Calculated properties

| formula | case | theory | remark | net spin moment [μB] |
|---|---|---|---|---|
| single O atom on free-standing 1H-MoS2 (monolayer), two S vacancies, one per face, at the shortest possible distance | at the transition state for passing through | RPBE-D3(0) on r²SCAN+rVV10 geometries | bonds of the sheet break open | 2 |